Computed values

Calculations on MoWSi4 (#123) with the Boltzmann equation for a metal (r2SCAN, scaled by Ziman's formula, with PBEsol's spin-orbit correction) yield a phonon contribution to the resistivity at 77 K from Ziman's formula with the r2SCAN functional and any spin-orbit coupling (SOC) correction of 1.21 μΩ·cm.
With the Boltzmann equation for a metal (r2SCAN, scaled by Ziman's formula, with PBEsol's spin-orbit correction), we obtain for TaHfN (#156) (spin-orbit: if heavy) a phonon contribution to the resistivity at 77 K from Ziman's formula with the r2SCAN functional and any spin-orbit coupling (SOC) correction of 2.58 μΩ·cm.
With the Boltzmann equation for a metal (r2SCAN, scaled by Ziman's formula, with PBEsol's spin-orbit correction), we obtain for HfMo2B2 (P4/mbm) a phonon contribution to the resistivity at 77 K from Ziman's formula with the r2SCAN functional and any spin-orbit coupling (SOC) correction of 3.11 μΩ·cm.
Calculations on AlRe4Ti5 (#166) (spin-orbit: if heavy) with the Boltzmann equation for a metal (r2SCAN, scaled by Ziman's formula, with PBEsol's spin-orbit correction) yield a phonon contribution to the resistivity at 77 K from Ziman's formula with the r2SCAN functional and any spin-orbit coupling (SOC) correction of 10.27 μΩ·cm.
With the Boltzmann equation for a metal (r2SCAN, scaled by Ziman's formula, with PBEsol's spin-orbit correction), we obtain for Mo7Ta (#123) a phonon contribution to the resistivity at 77 K from Ziman's formula with the r2SCAN functional and any spin-orbit coupling (SOC) correction of 0.79 μΩ·cm.
Calculations on AcIr2Al5 (Immm) with the Boltzmann equation for a metal (r2SCAN, scaled by Ziman's formula, with PBEsol's spin-orbit correction) yield a phonon contribution to the resistivity at 77 K from Ziman's formula with the r2SCAN functional and any spin-orbit coupling (SOC) correction of 5.07 μΩ·cm.
Calculations on PtZr6Sb2 (#189) with the Boltzmann equation for a metal (r2SCAN, scaled by Ziman's formula, with PBEsol's spin-orbit correction) yield a phonon contribution to the resistivity at 77 K from Ziman's formula with the r2SCAN functional and any spin-orbit coupling (SOC) correction of 8.30 μΩ·cm.
Calculations on Ni3Pa (#194) with the Boltzmann equation for a metal (r2SCAN, scaled by Ziman's formula, with PBEsol's spin-orbit correction) yield a phonon contribution to the resistivity at 77 K from Ziman's formula with the r2SCAN functional and any spin-orbit coupling (SOC) correction of 3.85 μΩ·cm.
With the Boltzmann equation for a metal (r2SCAN, scaled by Ziman's formula, with PBEsol's spin-orbit correction), we obtain for IrNiP (#216) a phonon contribution to the resistivity at 77 K from Ziman's formula with the r2SCAN functional and any spin-orbit coupling (SOC) correction of 1.67 μΩ·cm.
Calculations on CoHf6Sb2 (#189) with the Boltzmann equation for a metal (r2SCAN, scaled by Ziman's formula, with PBEsol's spin-orbit correction) yield a phonon contribution to the resistivity at 77 K from Ziman's formula with the r2SCAN functional and any spin-orbit coupling (SOC) correction of 11.92 μΩ·cm.
Calculations on Pd5Hf (#65) with the Boltzmann equation for a metal (r2SCAN, scaled by Ziman's formula, with PBEsol's spin-orbit correction) yield a phonon contribution to the resistivity at 77 K from Ziman's formula with the r2SCAN functional and any spin-orbit coupling (SOC) correction of 1.17 μΩ·cm.
With the Boltzmann equation for a metal (r2SCAN, scaled by Ziman's formula, with PBEsol's spin-orbit correction), we obtain for Al3IrSc3Ge2 (#189) (spin-orbit: if heavy) a phonon contribution to the resistivity at 77 K from Ziman's formula with the r2SCAN functional and any spin-orbit coupling (SOC) correction of 5.34 μΩ·cm.
Calculations on PtPd3Li2 (#12) with the Boltzmann equation for a metal (r2SCAN, scaled by Ziman's formula, with PBEsol's spin-orbit correction) yield a phonon contribution to the resistivity at 77 K from Ziman's formula with the r2SCAN functional and any spin-orbit coupling (SOC) correction of 2.72 μΩ·cm.
Calculations on Sn4As3 (#166) with the Boltzmann equation for a metal (r2SCAN, scaled by Ziman's formula, with PBEsol's spin-orbit correction) yield a phonon contribution to the resistivity at 77 K from Ziman's formula with the r2SCAN functional and any spin-orbit coupling (SOC) correction of 4.76 μΩ·cm.
Calculations on PtBa2Ge3 (#191) (spin-orbit: if heavy) with the Boltzmann equation for a metal (r2SCAN, scaled by Ziman's formula, with PBEsol's spin-orbit correction) yield a phonon contribution to the resistivity at 77 K from Ziman's formula with the r2SCAN functional and any spin-orbit coupling (SOC) correction of 17.72 μΩ·cm.
With the Boltzmann equation for a metal (r2SCAN, scaled by Ziman's formula, with PBEsol's spin-orbit correction), we obtain for WTaC (#156) a phonon contribution to the resistivity at 77 K from Ziman's formula with the r2SCAN functional and any spin-orbit coupling (SOC) correction of 1.73 μΩ·cm.
Calculations on NiTaGe (#62) with the Boltzmann equation for a metal (r2SCAN, scaled by Ziman's formula, with PBEsol's spin-orbit correction) yield a phonon contribution to the resistivity at 77 K from Ziman's formula with the r2SCAN functional and any spin-orbit coupling (SOC) correction of 10.56 μΩ·cm.
Calculations on Sc5GeTe4 (#87) with the Boltzmann equation for a metal (r2SCAN, scaled by Ziman's formula, with PBEsol's spin-orbit correction) yield a phonon contribution to the resistivity at 77 K from Ziman's formula with the r2SCAN functional and any spin-orbit coupling (SOC) correction of 6.86 μΩ·cm.
With the Boltzmann equation for a metal (r2SCAN, scaled by Ziman's formula, with PBEsol's spin-orbit correction), we obtain for HfY4N5 (#12) (spin-orbit: if heavy) a phonon contribution to the resistivity at 77 K from Ziman's formula with the r2SCAN functional and any spin-orbit coupling (SOC) correction of 1.04 μΩ·cm.
With the Boltzmann equation for a metal (r2SCAN, scaled by Ziman's formula, with PBEsol's spin-orbit correction), we obtain for Ga5Ta2 (#127) a phonon contribution to the resistivity at 77 K from Ziman's formula with the r2SCAN functional and any spin-orbit coupling (SOC) correction of 15.08 μΩ·cm.
With the Boltzmann equation for a metal (r2SCAN, scaled by Ziman's formula, with PBEsol's spin-orbit correction), we obtain for Pt3Sc2Ca (#123) a phonon contribution to the resistivity at 77 K from Ziman's formula with the r2SCAN functional and any spin-orbit coupling (SOC) correction of 2.45 μΩ·cm.
Calculations on Pb2Pd3Sb (#194) (spin-orbit: if heavy) with the Boltzmann equation for a metal (r2SCAN, scaled by Ziman's formula, with PBEsol's spin-orbit correction) yield a phonon contribution to the resistivity at 77 K from Ziman's formula with the r2SCAN functional and any spin-orbit coupling (SOC) correction of 6.17 μΩ·cm.
Calculations on L12 Ir3Pa with the Boltzmann equation for a metal (r2SCAN, scaled by Ziman's formula, with PBEsol's spin-orbit correction) yield a phonon contribution to the resistivity at 77 K from Ziman's formula with the r2SCAN functional and any spin-orbit coupling (SOC) correction of 1.26 μΩ·cm.
Calculations on Ti3SnN2 (P63/mmc) with the Boltzmann equation for a metal (r2SCAN, scaled by Ziman's formula, with PBEsol's spin-orbit correction) yield a phonon contribution to the resistivity at 77 K from Ziman's formula with the r2SCAN functional and any spin-orbit coupling (SOC) correction of 5.34 μΩ·cm.